## ordered Hf0.5Ti0.5SSe, 2D sheet, biaxial in-plane strain ε = -0.8%
HSE03 results
electron affinity: 5.32 eV

## Sb2Te3, 2D sheet
PBE+D4 results
electron affinity: 4.13 eV

## GeSSe, sheet, on the lattice of SnSSe
GGA-PBEsol results
remark: doubtful
electron affinity: 5.86 eV

## GaTe, sheet, +6% biaxial strain in its plane
HSE06@PBE results
electron affinity: 4.24 eV

## WTe2, 2D sheet
RPBE results
electron affinity: 3.60 eV

## GeSe, 2D sheet
HSE results
electron affinity: 3.19 eV

## ordered Mg0.5Cd0.5Cl2, 2D sheet
r²SCAN results
electron affinity: 3.50 eV

## SnZrF6, 2D sheet
HSE06@PBE results
electron affinity: 1.31 eV